First-principles data

crystal, case, method, remark, eQV_zz/h (⁶⁷Zn) [MHz], Voronoi atomic spin population ρ [electrons]
ZnO, "N_O defect, charge +2, spin 1/2, about Cs symmetry, nucleus: Zn with 4 O at 1.97 to 1.99 Å, 5.01 Å from the atom with the most spin, mean of 2 alike", PBEsol on HSE06 geometries, this charge is never the stable one, 3.21, 0.003